DFT results

r²SCAN+U predicts that trigonal K₃U₂ZrO₉ (P3m1, No. 156) has a mean atoms-in-molecules (AIM) basin volume for K of 17.7 Å3, a mean atoms-in-molecules (AIM) basin volume for U of 14.6 Å3, a mean atoms-in-molecules (AIM) basin volume for Zr of 10.2 Å3 and a mean atoms-in-molecules (AIM) basin volume for O of 15.0 Å3.